DFT results

compound; space group; system; method; remark; result
gold cadmium manganese chloride (Au2CdMnCl6); R3; -; DFT-PBEsol; doubtful; "mean NN distance 2.471 angstrom; c-axis lattice parameter 18.28 angstrom"
Ta-Zn compound TaZn2; P63/mmc; under biaxial strain of +2% in the (0001) plane, other dimensions fixed; DFT-PBE; -; "mean NN distance 2.638 angstrom; shortest Ta nearest-neighbour distance 2.922 angstrom; longest Ta bond length in the first coordination shell 3.187 angstrom"
GeSSe; -; sheet; DFT-PBEsol; -; "mean NN distance 2.447 angstrom; distance between the outermost atomic planes 3.044 angstrom; cell parameter a 3.474 angstrom; unit-cell parameter b 6.034 angstrom; average of the 6 shortest interatomic distances from the Ge site 2.478 angstrom"
aluminum zirconium carbide (Al4ZrC4); P-3m1; +1.5% shear, axes [11-20] and [0001]; DFT (r2SCAN); -; "mean NN distance 2.037 angstrom; shortest C nearest-neighbour distance 1.916 angstrom; longest C bond length in the first coordination shell 2.391 angstrom"